| formula | space group | method | remark | highest phonon wavenumber at q = 0 (without LO–TO splitting) [cm⁻¹] |
|---|---|---|---|---|
| Ca2ScNbO6 | P4/mmm | SevenNet-l3i5 (machine-learned potential) | without LO-TO splitting | 782 |